- (Mg, Si)-codoped w-AlN with Mg on 4.17% and Si on 4.17% of cation sites, stress-free, single Al44Mg2Si2N48 special quasirandom structure, lowest-barrier path found without constraints for polarization reversal in 48 formula units: DFT-LDA (remark: not checked against measurements) ferroelectric switching barrier 92.1 meV per formula unit
- GaN (wurtzite), (0001) film, εxx = εyy = +3%, lowest unconstrained switching pathway found, 48 f.u. switched: r2SCAN meta-GGA (remark: not checked against measurements) ferroelectric switching barrier 103.0 meV per formula unit
- Ce-alloyed polar Pca2₁ ZrO2 with Ce on 6.25% of cation sites, (001) epitaxial film, -1% biaxial strain, alloy modeled by one Zr30Ce2O64 SQS, polarization reversal of 32 formula units along the lowest path found without constraints: r2SCAN+rVV10 (remark: not checked against measurements) ferroelectric switching barrier 31.7 meV per formula unit
- polar orthorhombic (Pca21) ZrO2 with Ni on 3.12% of the cation sites and compensating vacancies on 1.56% of the O sites, stress-free, one quasi-random Zr31NiO63 cell, uniform polarization reversal with the polar and spacer layers swapping roles: DFT (PBEsol) (remark: not checked against measurements) ferroelectric switching barrier 47.2 meV per formula unit, energy difference between the reversed and initial states at fixed dopant positions 23.9 meV per formula unit, Psp (half the switching charge along c) 49.9 μC/cm2
- polar orthorhombic (Pca21) ZrO2 with Y on 6.25% of the cation sites and compensating vacancies on 1.56% of the O sites, (111) film at 0% biaxial strain, one quasi-random Zr30Y2O63 cell, lowest unconstrained path found for polarization reversal in 32 formula units: DFT-LDA (remark: not checked against measurements) ferroelectric switching barrier 24.1 meV per formula unit
- wurtzite GaN with Zn on 12.5% of the cation sites and Zr on 12.5% of the cation sites, stress-free, one quasi-random Ga36Zn6Zr6N48 cell, uniform polarization reversal through the layered hexagonal structure: HSE06 on r2SCAN+rVV10 geometries (remark: not checked against measurements) ferroelectric switching barrier 310.8 meV per formula unit
- w-AlN with 41.7% Sc on the cation sublattice, ordered as complete columns parallel to c, stress-free Al28Sc20N48 supercell, lowest-barrier unconstrained polarization reversal pathway found in 48 f.u.: HSE06 on r2SCAN+rVV10 geometries (remark: not checked against measurements) ferroelectric switching barrier 53.9 meV per formula unit
- Sr-doped polar orthorhombic HfO2 (Pca2₁) with Sr on 3.12% of cation sites and charge-compensating vacancies on 1.56% of O sites, biaxially strained (-2%) (111) film, single Hf31SrO63 SQS, coherent polarization reversal through the tetragonal structure: HSE06 on r2SCAN+rVV10 geometries (remark: not checked against measurements; the tetragonal structure is distorted) ferroelectric switching barrier 45.0 meV per formula unit
- polar orthorhombic (Pca21) HfO2 with Ca on 6.25% of the cation sites and Mo on 6.25% of the cation sites, fully relaxed, one Hf28Ca2Mo2O64 SQS, uniform shift-across (SA) switching path through Pbcm, O passing through the cation planes: DFT (PBEsol) (remark: not checked against measurements) ferroelectric switching barrier 146.1 meV per formula unit, energy difference between the reversed and initial states at fixed dopant positions 2.3 meV per formula unit, Psp (half the switching charge along c) 68.0 μC/cm2
- Ga-doped polar orthorhombic Hf0.5Zr0.5O2 (Pca2₁) with Ga on 6.25% of cation sites and charge-compensating vacancies on 1.56% of O sites, (111) epitaxial film, -1% biaxial strain, alloy modeled by one Hf15Zr15Ga2O63 SQS, polarization reversal of 32 formula units along the lowest path found without constraints: DFT (PBEsol) (remark: not checked against measurements) ferroelectric switching barrier 22.2 meV per formula unit
- La-doped polar orthorhombic Hf0.5Zr0.5O2 (Pca2₁) with La on 6.25% of cation sites and charge-compensating vacancies on 1.56% of O sites, (001) thin film, in-plane biaxial strain +3%, one Hf15Zr15La2O63 quasirandom supercell, homogeneous ferroelectric switching along the Pbcm path in which O²⁻ penetrates the cation planes: HSE06 on r2SCAN+rVV10 geometries (remark: not checked against measurements) ferroelectric switching barrier 194.0 meV per formula unit
- polar orthorhombic (Pca21) Hf0.5Zr0.5O2 with Al on 6.25% of the cation sites and Ta on 6.25% of the cation sites, fully relaxed at zero stress, one Hf14Zr14Al2Ta2O64 special quasirandom structure, uniform switching path that exchanges the polar and spacer layers: DFT-LDA (remark: not checked against measurements; another path to the same state is lower) ferroelectric switching barrier 100.1 meV per formula unit
- Sr-doped polar orthorhombic ZrO2 (Pca2₁) with Sr on 3.12% of cation sites and charge-compensating vacancies on 1.56% of O sites, fully relaxed, one Zr31SrO63 SQS, uniform switching through the tetragonal P4_2/nmc structure: DFT-LDA (remark: not checked against measurements) ferroelectric switching barrier 33.3 meV per formula unit, energy difference between the reversed and initial states at fixed dopant positions 23.3 meV per formula unit, Psp (half the switching charge along c) 50.3 μC/cm2
- wurtzite ZnO with Mg on 33.3% of the cation sites, (0001) film at -3% biaxial strain, one quasi-random Zn32Mg16O48 cell, uniform polarization reversal through the layered hexagonal structure: r2SCAN+rVV10 (remark: not checked against measurements) ferroelectric switching barrier 362.6 meV per formula unit, energy difference between the reversed and initial states at fixed dopant positions -0.1 meV per formula unit
- wurtzite AlN with Sc on 33.3% of the cation sites, (0001) film at +1% biaxial strain, one quasi-random Al32Sc16N48 cell, uniform polarization reversal through the layered hexagonal structure: r2SCAN+rVV10 (remark: not checked against measurements) ferroelectric switching barrier 166.7 meV per formula unit, energy difference between the reversed and initial states at fixed dopant positions 1.3 meV per formula unit
- Ce-alloyed polar Pca2₁ HfO2 with Ce on 25% of cation sites, fully relaxed, one Hf24Ce8O64 SQS, uniform switching through the tetragonal P4_2/nmc structure: r2SCAN meta-GGA (remark: not checked against measurements; the tetragonal structure is distorted) ferroelectric switching barrier 29.9 meV per formula unit, energy difference between the reversed and initial states at fixed dopant positions -4.0 meV per formula unit, Psp (half the switching charge along c) 39.8 μC/cm2